{"compound": "V6RhGa", "space_group": "Pm-3", "system": "neutral vacancy on the rhodium sublattice, 32 atoms/cell", "method": "HISS", "electronic density of states near the Fermi level (within about 0.4 eV) [states/eV per atom]": 0.753}
{"compound": "HfPdZn2(110) surface", "space_group": "F-43m", "system": "film 6.7 angstroms in thickness", "method": "DFT-PBEsol", "γ_surf [J m⁻²]": 1.7}
{"compound": "Rh8Pt3", "space_group": "C2/m", "system": "neutral vacancy on the rhodium sublattice (site 1 of 4), Rh-rich limit, 33-atom supercell", "method": "MS1", "remark": "doubtful: it includes the strain energy of another functional's geometry", "formation energy [eV]": 1.5}
{"compound": "VPt4SSe9", "space_group": "P3m1", "system": "substitutional arsenic on the selenium site (site 8 of 9), 1/27 substitution", "method": "r2SCAN+rVV10", "remark": "doubtful: the cells may differ in a second way, such as a distortion that only some of them made, so their differences needn't come from the stated change", "electronic density of states near the Fermi level (within about 0.4 eV) [states/eV per atom]": 0.265, "spin polarisation near the Fermi level [%]": 39.37, "total magnetic moment per cell [μ_B]": 4.019, "largest on-site spin moment [μ_B]": 1.609}